Calculated properties

Task: estimate the r²SCAN on HSE06 geometries result for In on Hf's site next to Sc on Hf's site in monoclinic HfO2 in P21/c (charge -1, spin 1/2, about C1 symmetry, nucleus: O with 2 Hf at 2.02 to 2.09 Å and 1 In at 2.10 Å, 2.67 Å from the atom with the most spin) (remark: a lower, rearranged state exists).
Answer: nuclear quadrupole coupling constant of ¹⁷O -2.13 MHz and spin density integrated over the atom's Voronoi cell 0.032 electrons